| crystal | theory | remark | result |
|---|---|---|---|
| Si0.63Ba0.37OxNy glass (N/(N+O) = 0.51) | r2SCAN+rVV10 | a learned potential made the glass; this method failed its lab check; its conductivities tend to be low | 100 K thermal conductivity by the Allen-Feldman (AF) method 0.291 W/m·K; 150 K thermal conductivity by the Allen-Feldman (AF) method 0.392 W/m·K; 200 K thermal conductivity by the Allen-Feldman (AF) method 0.466 W/m·K; 250 K thermal conductivity by the Allen-Feldman (AF) method 0.520 W/m·K; 400 K thermal conductivity by the Allen-Feldman (AF) method 0.616 W/m·K; 500 K thermal conductivity by the Allen-Feldman (AF) method 0.650 W/m·K |
| amorphous 75.4SiO2–9.3Al2O3–15.3CaO (mol%) | r2SCAN+rVV10 | a learned potential made the glass; this method failed its lab check; its conductivities tend to be low | 100 K thermal conductivity by the Allen-Feldman (AF) method 0.484 W/m·K; 150 K thermal conductivity by the Allen-Feldman (AF) method 0.666 W/m·K; 200 K thermal conductivity by the Allen-Feldman (AF) method 0.792 W/m·K; 250 K thermal conductivity by the Allen-Feldman (AF) method 0.882 W/m·K; 400 K thermal conductivity by the Allen-Feldman (AF) method 1.04 W/m·K; 500 K thermal conductivity by the Allen-Feldman (AF) method 1.10 W/m·K |
| Si0.8Zn0.12P0.08O1.92 glass | r2SCAN+rVV10 | a learned potential made the glass; the cells have voids; this method failed its lab check; its conductivities tend to be low | 100 K thermal conductivity by the Allen-Feldman (AF) method 0.412 W/m·K; 150 K thermal conductivity by the Allen-Feldman (AF) method 0.560 W/m·K; 200 K thermal conductivity by the Allen-Feldman (AF) method 0.664 W/m·K; 250 K thermal conductivity by the Allen-Feldman (AF) method 0.739 W/m·K; 400 K thermal conductivity by the Allen-Feldman (AF) method 0.878 W/m·K; 500 K thermal conductivity by the Allen-Feldman (AF) method 0.930 W/m·K |
| Ti0.23Ta0.22Te0.55O2.11 glass | r2SCAN+rVV10 | a learned potential made the glass; this method failed its lab check; its conductivities tend to be low | 100 K thermal conductivity by the Allen-Feldman (AF) method 0.321 W/m·K; 150 K thermal conductivity by the Allen-Feldman (AF) method 0.428 W/m·K; 200 K thermal conductivity by the Allen-Feldman (AF) method 0.505 W/m·K; 250 K thermal conductivity by the Allen-Feldman (AF) method 0.561 W/m·K; 400 K thermal conductivity by the Allen-Feldman (AF) method 0.656 W/m·K; 500 K thermal conductivity by the Allen-Feldman (AF) method 0.686 W/m·K |
| Si0.73C0.27 glass (2.321 g/cm3) | r2SCAN+rVV10 | a learned potential made the glass; this method failed its lab check; its conductivities tend to be low | 600 K thermal conductivity by the Allen-Feldman (AF) method 0.813 W/m·K |
| Si46Te54 glass | r2SCAN+rVV10 | a learned potential made the glass; this method failed its lab check; its conductivities tend to be low | 100 K thermal conductivity by the Allen-Feldman (AF) method 0.120 W/m·K; 150 K thermal conductivity by the Allen-Feldman (AF) method 0.129 W/m·K; 200 K thermal conductivity by the Allen-Feldman (AF) method 0.135 W/m·K; 250 K thermal conductivity by the Allen-Feldman (AF) method 0.138 W/m·K; 400 K thermal conductivity by the Allen-Feldman (AF) method 0.141 W/m·K; 500 K thermal conductivity by the Allen-Feldman (AF) method 0.142 W/m·K |
| Si0.45N0.3C0.25 glass (2.381 g/cm3) | r2SCAN+rVV10 | a learned potential made the glass; this method failed its lab check; its conductivities tend to be low | 600 K thermal conductivity by the Allen-Feldman (AF) method 1.34 W/m·K |
| amorphous Si66Al34 oxide | r2SCAN+rVV10 | a learned potential made the glass; this method failed its lab check; its conductivities tend to be low | 100 K thermal conductivity by the Allen-Feldman (AF) method 0.450 W/m·K; 150 K thermal conductivity by the Allen-Feldman (AF) method 0.637 W/m·K; 200 K thermal conductivity by the Allen-Feldman (AF) method 0.769 W/m·K; 250 K thermal conductivity by the Allen-Feldman (AF) method 0.864 W/m·K; 400 K thermal conductivity by the Allen-Feldman (AF) method 1.03 W/m·K; 500 K thermal conductivity by the Allen-Feldman (AF) method 1.09 W/m·K |
| Hf0.85Ba0.15O1.85 glass | r2SCAN+rVV10 | a learned potential made the glass; this method failed its lab check; its conductivities tend to be low | 600 K thermal conductivity by the Allen-Feldman (AF) method 0.827 W/m·K |
| amorphous Zr50Ti30Bi20 oxide | r2SCAN+rVV10 | a learned potential made the glass; this method failed its lab check; its conductivities tend to be low | 100 K thermal conductivity by the Allen-Feldman (AF) method 0.412 W/m·K; 150 K thermal conductivity by the Allen-Feldman (AF) method 0.596 W/m·K; 200 K thermal conductivity by the Allen-Feldman (AF) method 0.731 W/m·K; 250 K thermal conductivity by the Allen-Feldman (AF) method 0.826 W/m·K; 400 K thermal conductivity by the Allen-Feldman (AF) method 0.978 W/m·K; 500 K thermal conductivity by the Allen-Feldman (AF) method 1.02 W/m·K |
| Sr0.5Zr0.5O1.5 glass | r2SCAN+rVV10 | a learned potential made the glass; this method failed its lab check; its conductivities tend to be low | 100 K thermal conductivity by the Allen-Feldman (AF) method 0.419 W/m·K; 150 K thermal conductivity by the Allen-Feldman (AF) method 0.552 W/m·K; 200 K thermal conductivity by the Allen-Feldman (AF) method 0.640 W/m·K; 250 K thermal conductivity by the Allen-Feldman (AF) method 0.700 W/m·K; 400 K thermal conductivity by the Allen-Feldman (AF) method 0.789 W/m·K; 500 K thermal conductivity by the Allen-Feldman (AF) method 0.815 W/m·K |
| Se0.5As0.3Te0.2 glass | r2SCAN+rVV10 | a learned potential made the glass; this method failed its lab check; its conductivities tend to be low | 100 K thermal conductivity by the Allen-Feldman (AF) method 0.133 W/m·K; 150 K thermal conductivity by the Allen-Feldman (AF) method 0.140 W/m·K; 200 K thermal conductivity by the Allen-Feldman (AF) method 0.143 W/m·K; 250 K thermal conductivity by the Allen-Feldman (AF) method 0.144 W/m·K; 400 K thermal conductivity by the Allen-Feldman (AF) method 0.146 W/m·K; 500 K thermal conductivity by the Allen-Feldman (AF) method 0.146 W/m·K |
| Hf0.58Si0.24La0.18O1.91 glass | r2SCAN+rVV10 | a learned potential made the glass; this method failed its lab check; its conductivities tend to be low | 600 K thermal conductivity by the Allen-Feldman (AF) method 0.812 W/m·K |
| In0.51Zn0.49O1.255 glass | r2SCAN+rVV10 | a learned potential made the glass; this method failed its lab check; its conductivities tend to be low | 600 K thermal conductivity by the Allen-Feldman (AF) method 0.847 W/m·K |
| Al0.83Lu0.12Si0.05O1.525 glass | r2SCAN+rVV10 | a learned potential made the glass; this method failed its lab check; its conductivities tend to be low | 600 K thermal conductivity by the Allen-Feldman (AF) method 1.46 W/m·K |
| Zr0.53Hf0.47O2 glass | r2SCAN+rVV10 | a learned potential made the glass; this method failed its lab check; its conductivities tend to be low | 100 K thermal conductivity by the Allen-Feldman (AF) method 0.436 W/m·K; 150 K thermal conductivity by the Allen-Feldman (AF) method 0.620 W/m·K; 200 K thermal conductivity by the Allen-Feldman (AF) method 0.757 W/m·K; 250 K thermal conductivity by the Allen-Feldman (AF) method 0.855 W/m·K; 400 K thermal conductivity by the Allen-Feldman (AF) method 1.01 W/m·K; 500 K thermal conductivity by the Allen-Feldman (AF) method 1.06 W/m·K |